Simulation summary

1. amorphous indium gallium zinc oxide with an atomic ratio of In:Ga:Zn = 2:3:1, O atom (neighbours Ga at 1.88 Å (which has 4 O), In at 2.05 Å (5 O), In at 2.36 Å (7 O), In at 2.44 Å (6 O); 2.31 Å from the defect) at an O vacancy (charge +2; the missing O was bonded to 3 In and 1 Ga; nearest metals In at 2.4 Å, In at 2.4 Å, In at 2.5 Å, Ga at 2.6 Å and Ga at 2.6 Å): HSE06 on r²SCAN geometries (remark: such values missed their lab check; a learned potential made the glass; includes a lasting rearrangement of the glass) nuclear quadrupole coupling constant C_Q of ¹⁷O -2.45 MHz, η (EFG) 0.88
2. amorphous InGaZnO₄ generated with a cooling rate of 270 K/ps, O atom (bonded to 2 In, 1 Ga and 1 Zn; 3.64 Å from the defect) at interstitial H (charge +1; as a hydroxyl; nearest metals Ga at 2.4 Å, Zn at 2.5 Å, Ga at 3.2 Å, Ga at 3.3 Å and In at 3.4 Å): LAK on r²SCAN geometries (remark: such values missed their lab check; a learned potential made the glass) nuclear quadrupole coupling constant C_Q of ¹⁷O 0.94 MHz
3. gaseous SBr, name: sulfur monobromide: binary-encounter-Bethe (BEB) theory on G0W0 levels//ωB97X-D3(BJ) (remark: not checked against measurements) total electron impact ionisation cross-section at 70 eV 8.01 Å², total electron impact ionisation cross-section at 100 eV 7.45 Å², total electron impact ionisation cross-section at 200 eV 5.52 Å², total electron impact ionisation cross-section at 500 eV 3.07 Å², total electron impact ionisation cross-section at 1000 eV 1.82 Å²
4. amorphous gallium zinc oxide with an atomic Ga:Zn ratio of 1:2, Ga atom (neighbours O at 1.81, 1.85, 1.86 and 1.91 Å; nearest metal Zn at 2.77 Å; 4.57 Å from the defect) at an O vacancy holding one H (charge 0; as H on metal; the missing O was bonded to 2 Ga and 1 Zn; nearest metals Ga at 1.7 Å, Ga at 2.0 Å, Zn at 2.1 Å, Zn at 2.5 Å and Zn at 3.4 Å): r2SCAN (remark: not checked against measurements; a learned potential made the glass; this method's Ga and In couplings were 30 to 70% too small in two measured radicals; the isotropic part lacks core polarization; this form is never the stable one in HSE06) ⁶⁹Ga isotropic hyperfine coupling constant 55.4 MHz, ⁶⁹Ga hyperfine tensor eigenvalue closest to zero 53.3 MHz, ⁶⁹Ga HFC tensor principal value of intermediate magnitude 53.8 MHz, largest-magnitude principal component of the gallium-69 hyperfine interaction 59.1 MHz
5. the aqueous cleavage of the Si-C bond of Si(OSiH3)(OH)2-CH3 (a cluster model of a low-k organosilicate) by two HF, 3 further explicit waters, etchant at 1 mol/L, its parts already together, an alternative to the lowest path found, associative path: LC-ωPBE-D3(BJ)/SMD//B3LYP-D4 (remark: this method missed its lab check) free energy of activation ΔG_act (25 °C, max. rise from reactants or any prior minimum) 175.5 kJ/mol
6. [Co(C₂O₄)(H₂O)₄]^+ + C₂O₄^2- = [Co(C₂O₄)₂(H₂O)₂]^- + 2 H₂O (aqueous), ligand, in any protonation state: oxalate: DLPNO-CCSD(T)/CBS//B3LYP-D4 plus ωB97M-V/SMD solvation with no outer waters (remark: the same calculation in ωB97M-V/SMD missed its lab check; the method's mean absolute error on like measurements is 9.5 log units; a large T1 diagnostic) binding constant expressed as log10 K at 25 °C 21.8
7. Ga dangling bond (backed by three N) with added SH near the interface of Al2O3 on Al0.25Ga0.75N(0001), d = 0.8 Å into Al₀.₂₅Ga₀.₇₅N, interface 1: Ga-polar Al₀.₂₅Ga₀.₇₅N(0001)/Al₂O₃: HISS (remark: one site in one model; shallow levels aren't counted; a lower structure may be missing; the passivant also bonds to other atoms; the passivant doesn't stay bonded at the defect; the defect moves or rebonds away from this site; a nearby site is lower; a lower state of another sort isn't counted; its depth differs with its charge) thermodynamically stable charge state for E_F at the Al₀.₂₅Ga₀.₇₅N valence band maximum 2 e, stable charge q at the Al₀.₂₅Ga₀.₇₅N conduction-band edge Fermi level position 0.00 e
8. amorphous indium gallium zinc oxide with an atomic ratio of In:Ga:Zn = 3:1:1, O atom (of those within 4 Å) whose 1s level changes most at an O vacancy holding one H (charge -1; with two electrons trapped on metals): HSE06 ΔSCF on r²SCAN geometries (remark: not checked against measurements; a learned potential made the glass; without the cell's charged background, about 0.2 eV higher per unit of positive charge; most sites may ionize in a larger cell; some sites aren't minima in HSE06; some sites include a lasting rearrangement of the glass; most sites are probably less stable than at charge +1) O 1s ⟨ΔE_b⟩ over 30 sites (zero at the mean O binding energy of the film without defects) -0.44 eV, shift in O 1s core-electron binding energy (ΔCEBE) from the O average of the film without defects, minimum of 30 sites -1.56 eV, ΔBE(O 1s) relative to the O mean in the defect-free film (max of 30 sites) 0.61 eV, mean core-level binding-energy shift ΔE_B of O 1s (3 sites bonded to 2 In and 1 Ga, zero at the O average of the defect-free film) 0.00 eV, mean core-level binding-energy shift ΔE_B of O 1s (3 sites bonded to 2 In and 1 Zn, zero at the O average of the defect-free film) -1.13 eV, O 1s XPS binding-energy shift from the element's average in the defect-free film (mean over the 4 sites 3-fold coordinated by In) -0.64 eV
9. reaction Ti(N(CH3)2)2Cl2* → Ti(CH3NCH2)(N(CH3)2)Cl2* + H* on Si-terminated C49-TiSi2(021) (axes a < c < b): rev-vdW-DF2 (remark: the barrier may be too low, as DFT didn't follow the whole path) transition-state C–H bond length for the bond being broken 1.50 Å, transition-state imaginary-mode wavenumber with immobile slab atoms, sign dropped 936 1/cm, Bader charge on the adsorbate in the transition state (net) -1.52 e, E_ZPE(TS) − E_ZPE(IS) -0.15 eV
10. amorphous In-Ga-Zn oxide (In:Ga:Zn = 3:2:1), O atom (bonded to 1 In and 2 Ga; 2.71 Å from the defect) at an O vacancy (charge +2; the missing O was bonded to 1 In, 1 Ga and 1 Zn; nearest metals Ga at 2.1 Å, Zn at 2.1 Å, In at 2.2 Å, Ga at 3.1 Å and Ga at 3.3 Å): r2SCAN (remark: such values missed their lab check; a learned potential made the glass) nuclear quadrupole coupling constant C_Q of ¹⁷O 6.33 MHz, η (EFG) 0.58
11. O vacancy near the amorphous La₂O₃/amorphous HfO₂ interface, at a depth of 1.5 Å in amorphous La₂O₃ from interface 2, with 1 Hf and 2 La nearest neighbors: r2SCAN (remark: one site in one model; shallow levels aren't counted; a lower structure may be missing) stable charge state at the a-La₂O₃ VBM 2 e, stable defect charge for the Fermi level at the bottom of the conduction band of amorphous La₂O₃ 0.00 e
12. 4H-SiC [P6₃mc, #186], boron–magnesium defect pair (BSi–MgSi), 4H polytype, charge 0, C1 symmetry, local vibrational mode: the 3rd highest of 3, mostly of atoms other than the defect's B, in a phonon gap: r2SCAN (remark: the ground state's spin is unsure) fractional contribution to the mode kinetic energy from a C neighbour 1.76 Å away from the B of the defect 0.02